Q: What does HSE give for a (110) film of YScAuAg (roughly 10 Å in thickness, outermost Ag sites occupied by Cu)?
A: The work function is 3.35 eV.

Q: What does HSE give for the Y2PtTe (11-20) surface (space group R-3m) (d_slab = 8.2 Å)?
A: The work function is 3.41 eV.

Q: What does GGA-PBEsol give for the (101) surface of Nb5Cu (space group P4/mmm) (12.4 Å film)?
A: The work function is 3.57 eV.

Q: What does HSE give for the (11-20) surface of CaYPt4In2 (space group P-6m2) (9.1 Å film)?
A: The work function is 3.86 eV.